{"formula": "Ni2AuAlSb2", "sg": "R3m", "case": "-3.6% biaxial strain in the (0001) plane", "xc": "GGA-PBE", "density of states within about 0.2 eV of the Fermi energy [states/eV per atom]": 0.366}
{"formula": "RuIr", "sg": "#187", "xc": "GGA-PBEsol", "density of states within about 0.2 eV of the Fermi energy [states/eV per atom]": 0.911, "average Fermi velocity [10⁵ m/s]": 5.312}
{"formula": "Sr2Zn4TlIn", "sg": "#166", "xc": "LAK", "density of states within about 0.2 eV of the Fermi energy [states/eV per atom]": 0.293}
{"formula": "Zr3TiN4", "sg": "Pm-3m", "xc": "SCAN", "density of states within about 0.2 eV of the Fermi energy [states/eV per atom]": 0.386}
{"formula": "Hf4WC5", "sg": "#166", "case": "under uniaxial strain of +0.8% in the [0001] direction", "xc": "r²SCAN", "density of states within about 0.2 eV of the Fermi energy [states/eV per atom]": 0.174}
{"formula": "PbGe3", "sg": "#186", "case": "in the unit cell of SnGe3", "xc": "GGA-PBEsol", "density of states within about 0.2 eV of the Fermi energy [states/eV per atom]": 0.174}
{"formula": "Zr2TaTiSi4", "sg": "Pm", "case": "+3% uniaxial strain along [100]", "xc": "GGA-PBEsol", "density of states within about 0.2 eV of the Fermi energy [states/eV per atom]": 0.419, "energy relative to the unstrained structure [meV/atom]": 11.85, "uniaxial normal stress (compression negative) [GPa]": 7.668}
{"formula": "W4HfCN4", "sg": "#160", "xc": "r²SCAN", "density of states within about 0.2 eV of the Fermi energy [states/eV per atom]": 0.444}
{"formula": "CaLi2", "sg": "#139", "xc": "MS2", "density of states within about 0.2 eV of the Fermi energy [states/eV per atom]": 0.736}
{"formula": "CoAl3", "sg": "#123", "case": "(001) in-plane biaxial strain of +0.8%", "xc": "WC", "density of states within about 0.2 eV of the Fermi energy [states/eV per atom]": 0.473, "average Fermi velocity [10⁵ m/s]": 5.514}
{"formula": "HfTi2N3", "sg": "#164", "xc": "GGA-PBE", "density of states within about 0.2 eV of the Fermi energy [states/eV per atom]": 0.349}
{"formula": "SnSi2CGe2", "sg": "#156", "xc": "GGA-PBEsol", "remark": "doubtful: the cell's symmetry or starting geometry may have kept it from a lower structure", "density of states within about 0.2 eV of the Fermi energy [states/eV per atom]": 0.277}
{"formula": "CrTi3ZrN5", "sg": "#107", "case": "(001) in-plane biaxial strain of -1.6%", "xc": "GGA-PBEsol", "density of states within about 0.2 eV of the Fermi energy [states/eV per atom]": 0.355, "electron spin polarization in an energy window around EF [%]": -13.11, "highest spin moment of any atom [μ_B]": 1.918, "energy relative to the unstrained structure [meV/atom]": 10.58, "average in-plane stress (tensile positive) [GPa]": -11.33}
{"formula": "LuAuSn", "sg": "#216", "xc": "PBE+D3(BJ)", "density of states within about 0.2 eV of the Fermi energy [states/eV per atom]": 0.076}
{"formula": "hexagonal close-packed lanthanum", "case": "(0001) in-plane biaxial strain of +0.8%", "xc": "LDA", "density of states within about 0.2 eV of the Fermi energy [states/eV per atom]": 1.783, "average Fermi velocity [10⁵ m/s]": 3.828, "energy relative to the unstrained structure [meV/atom]": 0.611, "average in-plane stress (tensile positive) [GPa]": 0.352}
{"formula": "PbSi3C2Ge2", "sg": "#35", "case": "under uniaxial strain of -1% in the [001] direction", "xc": "revPBE", "density of states within about 0.2 eV of the Fermi energy [states/eV per atom]": 0.265}
{"formula": "Li3La", "sg": "Pm-3m", "xc": "GGA-PBE", "density of states within about 0.2 eV of the Fermi energy [states/eV per atom]": 1.614, "average Fermi velocity [10⁵ m/s]": 1.274, "relative energy E_rel (reference: Fm-3m structure) [meV/atom]": 83.32}
{"formula": "NdIr3B2", "sg": "#191", "case": "under uniaxial strain of +2.4% in the [11-20] direction", "xc": "LDA", "density of states within about 0.2 eV of the Fermi energy [states/eV per atom]": 1.926, "electron spin polarization in an energy window around EF [%]": 92.10, "highest spin moment of any atom [μ_B]": 3.281}
{"formula": "L21 Ni2ZnGe", "xc": "GGA-PBE", "density of states within about 0.2 eV of the Fermi energy [states/eV per atom]": 0.529, "average Fermi velocity [10⁵ m/s]": 5.827}
{"formula": "BaZnGeSb2", "sg": "#187", "xc": "r²SCAN", "density of states within about 0.2 eV of the Fermi energy [states/eV per atom]": 0.145}
{"formula": "PtAgCuAl", "sg": "Pmmm", "case": "+2% biaxial strain in the (001) plane, other dimensions held", "xc": "SCAN", "density of states within about 0.2 eV of the Fermi energy [states/eV per atom]": 0.351, "average Fermi velocity [10⁵ m/s]": 7.398}
{"formula": "PtPdNi2Si4", "sg": "#6", "xc": "revPBE", "density of states within about 0.2 eV of the Fermi energy [states/eV per atom]": 0.334}
{"formula": "titanium monosilicide", "sg": "#65", "case": "under uniaxial strain of -1% in the [010] direction", "xc": "GGA-PBE", "density of states within about 0.2 eV of the Fermi energy [states/eV per atom]": 0.579, "energy relative to the unstrained structure [meV/atom]": 0.379, "uniaxial normal stress (compression negative) [GPa]": -0.923}
{"formula": "Ta2Nb2CrN5", "sg": "#12", "xc": "GGA-PBE", "density of states within about 0.2 eV of the Fermi energy [states/eV per atom]": 0.400, "electron spin polarization in an energy window around EF [%]": 2.63, "highest spin moment of any atom [μ_B]": 2.281}